- As5SbSr2 in Cm: vdW-DF2 enthalpy of mixing ΔH_mix from the C2/m end members SrSb3 and SrAs3 1.646 meV/atom